ZnNiCr4S8 [F-43m] by hybrid DFT (HSE06) -> calculated band-gap energy 1.4 eV
Ni5Pt2Sb [Fmmm] by DFT (r2SCAN) -> calculated band-gap energy 0.0 eV
Rb2KUBr6 [C2/m] by hybrid DFT (HSE06) -> calculated band-gap energy 2.9 eV
PdThTe2 [P3m1] by r2SCAN+rVV10 -> calculated band-gap energy 0.9 eV